DFT results

With r²SCAN, we obtain for Rh2Be7 (space group #63) a Rh 4d PDOS at EF (states/eV/Rh atom) of 0.55.

Calculations on La2RhPd (space group P21/m) with r²SCAN yield a La 5d PDOS at EF (states/eV/La atom) of 0.74, a La 4f PDOS at EF (states/eV/La atom) of 0.071, a Rh 4d PDOS at EF (states/eV/Rh atom) of 0.16 and a Pd 4d PDOS at EF (states/eV/Pd atom) of 0.087.

Calculations on Fe2Rh (space group #123) with r²SCAN yield a Fe 3d PDOS at EF (states/eV/Fe atom) of 0.33 and a Rh 4d PDOS at EF (states/eV/Rh atom) of 0.12.

With r²SCAN, we obtain for La2GaSn (space group #38) a La 5d PDOS at EF (states/eV/La atom) of 0.65, a La 4f PDOS at EF (states/eV/La atom) of 0.047, a Ga 4s PDOS at EF (states/eV/Ga atom) of 0.010, a Ga 4p PDOS at EF (states/eV/Ga atom) of 0.19, a Sn 5s PDOS at EF (states/eV/Sn atom) of 0.009 and a Sn 5p PDOS at EF (states/eV/Sn atom) of 0.099.

Calculations on Sn6SbTe3S2 (space group #12) with r2SCAN+rVV10 yield a S 3p PDOS at EF (states/eV/S atom) of 0.18.

With r²SCAN, we obtain for LaMgAgAu (space group F-43m) a La 5d PDOS at EF (states/eV/La atom) of 1.99, a La 4f PDOS at EF (states/eV/La atom) of 0.13, an Ag 4d PDOS at EF (states/eV/Ag atom) of 0.080 and an Au 5d PDOS at EF (states/eV/Au atom) of 0.10.

With r²SCAN, we obtain for Sc3HfRh2 (space group #26) a Sc 3d PDOS at EF (states/eV/Sc atom) of 0.85, a Hf 5d PDOS at EF (states/eV/Hf atom) of 0.98 and a Rh 4d PDOS at EF (states/eV/Rh atom) of 0.23.

With r²SCAN, we obtain for Ag2MgF5 (space group Pbcn) an Ag 4d PDOS at EF (states/eV/Ag atom) of 0.32 and a F 2p PDOS at EF (states/eV/F atom) of 0.061.